Simulation summary

Q: What does r2SCAN give for Pt2ZnIn in I4/mmm, no. 139?
A: The In 5p orbital occupancy per atom is 2.5 and the centre of gravity of the occupied In 5p states with respect to the Fermi energy is -4.75 eV.

Task: estimate the r2SCAN result for SrCaB2O5 in Pbca, no. 61.
Answer: average electron effective mass 0.54 m0

Q: What does r2SCAN give for Y5Co2 in C2/c?
A: The largest sphere-integrated spin magnetisation is 0.94 μB and the energy difference E_non-AM − E_AM between the most stable non-altermagnetic and altermagnetic orders is -10 meV per magnetic atom.

Task: estimate the r2SCAN+rVV10 result for orthorhombic Cs2CdI4 in Pnma, no. 62.
Answer: energy above the convex hull 8 meV per atom, E_coh per atom 2.59 eV/atom, calculated density 4.38 g cm⁻³ and formation enthalpy with spin-orbit coupling -1.330 eV/atom

Task: estimate the r2SCAN result for BaAuGa3 in I4mm.
Answer: avg. Bader charge (Ba) 1.26 e, avg. Bader charge (Au) -1.12 e and avg. Bader charge (Ga) -0.05 e

Q: What does r2SCAN give for HfNbGa2 in Amm2?
A: The avg. Bader charge (Hf) is 1.40 e, the avg. Bader charge (Nb) is 0.73 e and the avg. Bader charge (Ga) is -1.06 e.

Task: estimate the r2SCAN+rVV10 shifted to the HSE06 gap result for CsBaPS4 in Pnma.
Answer: n(0) 2.07, electronic dielectric constant 4.29, refractive index at 589 nm 2.14, Δn(λ → ∞) 0.023, birefringence (λ = 589 nm) 0.031 and Abbe value 23

Q: What does r2SCAN give for Ti5GaSn3 in P63/mcm, no. 193?
A: The avg. Bader charge (Ti) is 1.08 e, the avg. Bader charge (Ga) is -1.08 e and the avg. Bader charge (Sn) is -1.44 e.

Task: estimate the HSE06 result for Co2Pd in I4/mmm, no. 139.
Answer: calculated energy band gap 0.00 eV

Q: What does r2SCAN give for HfTaCr4 in F-43m, no. 216?
A: The formation energy per atom is 0.06 eV/atom.

Q: What does r2SCAN give for Ag3Ga3Al2 in C2/m, no. 12?
A: The ε″ (interband, 0.5 eV) is 71, the ε″ (interband, 0.75 eV) is 52, the ε″ (interband, 1 eV) is 47, the ε″ (interband, 1.25 eV) is 41, the ε″ (interband, 1.5 eV) is 34 and the ε″ (interband, 2 eV) is 27.

Task: estimate the r2SCAN result for V2WPt8 in C2/m, no. 12.
Answer: elastic stiffness constant C46 5.1 GPa

Q: What does r2SCAN give for GdCdSbO in P4/nmm, no. 129?
A: The energy above the convex hull is 53 meV per atom, the E_coh per atom is 4.40 eV/atom, the calculated density is 7.84 g cm⁻³ and the formation enthalpy with spin-orbit coupling is -1.783 eV/atom.

Q: What does r2SCAN+rVV10 give for Cs2LiTmBr6 in Fm-3m, no. 225?
A: The valence-band separation E_v1 − E_v2 is 0.00 eV.

Task: estimate the r2SCAN+rVV10 result for NaInGeSe4 in I-4, no. 82.
Answer: energy above the convex hull 14 meV per atom, E_coh per atom 3.36 eV/atom and calculated density 4.54 g cm⁻³

Task: estimate the r2SCAN result for CoPt2S4 in Imma.
Answer: reflectivity for light of wavelength 450 nm 45 %, reflectivity for light of wavelength 550 nm 52 %, reflectivity for light of wavelength 633 nm 53 % and reflectivity for light of wavelength 650 nm 53 %

Q: What does r2SCAN give for Zr6SiTe2 in P-62m, no. 189?
A: The ε″ (interband, 3 eV) is 13 and the ε″ (interband, 5 eV) is 9.5.

Task: estimate the r2SCAN shifted to the HSE06 gap result for Sm4Ge3S12 in R3c, no. 161.
Answer: ordinary-ray index of refraction at a wavelength of 589 nm 2.70 and refractive index n_c at 589 nm 2.72

Q: What does r2SCAN give for K2F13 in P-1, no. 2?
A: The conduction-band effective mass at 14° from the a axis is 22 m0 and the electron effective mass at 16° from the normal to the ac plane is 45 m0.

Q: What does r2SCAN+rVV10 give for SrZn2Sb2 in Amm2, no. 38?
A: The average volume of strontium atoms by Bader partitioning is 21.4 Å³, the average volume of zinc atoms by Bader partitioning is 17.1 Å³ and the average volume of antimony atoms by Bader partitioning is 40.3 Å³.

Task: estimate the r2SCAN result for LaMgSn in I4/mmm, no. 139.
Answer: calculated energy band gap 0.00 eV

Q: What does r2SCAN give for NbPd9Au2 in P4/mmm, no. 123?
A: The real part of the dielectric function at 633 nm is -10 and the ε″(633 nm) is 24.

Q: What does r2SCAN give for Sr2Pd4InSn in P-3m1, no. 164?
A: The Pd 4d orbital occupancy per atom is 9.5, the centre of gravity of the occupied Pd 4d states with respect to the Fermi energy is -2.91 eV, the In 5s orbital occupancy per atom is 1.3, the centre of gravity of the occupied In 5s states with respect to the Fermi energy is -5.88 eV, the In 5p orbital occupancy per atom is 2.3 and the centre of gravity of the occupied In 5p states with respect to the Fermi energy is -2.54 eV.

Q: What does r2SCAN give for LaY7O12 in I212121, no. 24?
A: The elastic stiffness constant C11 is 212 GPa, the elastic stiffness constant C12 is 109 GPa, the elastic stiffness constant C13 is 110 GPa, the elastic stiffness constant C22 is 210 GPa, the elastic stiffness constant C23 is 110 GPa and the elastic stiffness constant C33 is 215 GPa.